DFT results

When Au₁₂PdMg₃ (space group #123) is calculated with r²SCAN, the elastic constant (C11) is 157 GPa, the elastic constant (C12) is 120 GPa, the elastic constant (C13) is 123 GPa, the elastic constant (C33) is 159 GPa, the elastic constant (C44) is 34.7 GPa and the elastic constant (C66) is 33.9 GPa. When Rh₄Zr₃Ge₄ (space group #71) is calculated with r²SCAN, the field gradient Vzz (Rh) is 3.39 ×10²¹ V/m² and the field gradient's asymmetry (Rh) is 0.84. When K₂S₂O₈ (space group #2) is calculated with r²SCAN, the elastic constant (C45) is -6.2 GPa, the elastic constant (C46) is -2.0 GPa and the elastic constant (C56) is 2.1 GPa. When YSc4Sb5 (space group Immm) is calculated with r²SCAN+rVV10, the absorption of a small sphere in water (400 to 700 nm) is 13 μm²/μm³ and the absorption of a small sphere in water (700 to 1350 nm) is 4.4 μm²/μm³.